Calculated properties

- FeNiB2 (Amm2): r²SCAN density of states within about 0.2 eV of the Fermi level 0.264 states/eV per atom, mean Fermi velocity 4.656 10⁵ m/s, spin polarisation near the Fermi level 17.84 %, largest spin moment on one atom 1.526 μB
- Ba2CaOsO6 (Fm-3m), 3 GPa: GGA-PBE calculated band gap 0.0 eV
- ZrTiSe2Te2 (P2/m): LDA volume 25 Å³ per atom
- hcp zinc, (11-20) in-plane biaxial strain of +1.5%: SevenNet-l3i5 (machine-learned potential) energy relative to the unstrained cell 1.674 meV/atom, mean in-plane stress, positive in tension 1.150 GPa
- GaAl4As5 (Imm2), -0.5% uniaxial strain along [001]: LDA energy relative to the unstrained cell 0.138 meV/atom, uniaxial stress, positive in tension -0.373 GPa
- titanium monosilicide (TiSi) (Cmmm), under biaxial strain of +3% in the (001) plane, other dimensions fixed: r²SCAN density of states within about 0.2 eV of the Fermi level 0.548 states/eV per atom, energy relative to the unstrained cell 22.66 meV/atom, mean in-plane stress, positive in tension 7.911 GPa
- KSnH3 (Pm-3m): LDA (VWN) (remark: doubtful) density of states within about 0.2 eV of the Fermi level 0.132 states/eV per atom
- sodium lanthanum oxide (NaLaO2) (R-3m): GGA-PBEsol hole mass (harmonic mean over directions) 1.200 m_e
- Re2S3Se (P-6m2): PBE+D3(BJ) density 8.731 g/cm³, mean distance to the nearest neighbour 2.417 Å, lattice constant a 3.139 Å, lattice constant c 24.40 Å, mean distance from the Re site to its 6 nearest neighbours 2.436 Å
- GaAl2N3 (P3m1), (10-10) in-plane biaxial strain of +1.5%: PBE+D3(BJ) (remark: doubtful) hole mass (harmonic mean over directions) 0.559 m_e
- K3Cl2I (P-6m2): LDA volume 32 Å³ per atom
- CSi2 (C2/m): GGA-PBE density 2.803 g/cm³, mean distance to the nearest neighbour 1.821 Å, lattice constant a 11.30 Å, lattice constant b 3.239 Å, lattice constant c 4.898 Å, β of the conventional cell 115.7 °